DFT results

* Ba5SrAg3 (C2/m): r2SCAN mean Bader effective charge QB of Ba 0.81 e, mean Bader effective charge QB of Sr 1.03 e, mean Bader effective charge QB of Ag -1.69 e
* TaNb2Te6 (Cm, no. 8): r2SCAN+rVV10 mean Bader effective charge QB of Ta 1.29 e, mean Bader effective charge QB of Nb 1.11 e, mean Bader effective charge QB of Te -0.59 e
* NaVI4 (P-1, no. 2): r2SCAN+U+rVV10 mean Bader effective charge QB of Na 0.85 e, mean Bader effective charge QB of V 1.43 e, mean Bader effective charge QB of I -0.57 e
* Pd2PtAs (Cmcm, no. 63): r2SCAN mean Bader effective charge QB of Pd 0.00 e, mean Bader effective charge QB of Pt -0.28 e, mean Bader effective charge QB of As 0.29 e
* Rb2LiRhF6 (Fm-3m, no. 225): r2SCAN mean Bader effective charge QB of Rb 0.91 e, mean Bader effective charge QB of Li 0.93 e, mean Bader effective charge QB of Rh 1.64 e, mean Bader effective charge QB of F -0.73 e
* CaIr2Al4 (Pnma, no. 62): r2SCAN mean Bader effective charge QB of Ca 1.33 e, mean Bader effective charge QB of Ir -3.99 e, mean Bader effective charge QB of Al 1.66 e
* Rb2BiCu3F12 (C2/m, no. 12): r2SCAN+U mean Bader effective charge QB of Rb 0.92 e, mean Bader effective charge QB of Bi 2.29 e, mean Bader effective charge QB of Cu 1.54 e, mean Bader effective charge QB of F -0.73 e
* K3H2At3 (P-1, no. 2): r2SCAN+rVV10 mean Bader effective charge QB of K 0.82 e, mean Bader effective charge QB of H -0.02 e, mean Bader effective charge QB of At -0.81 e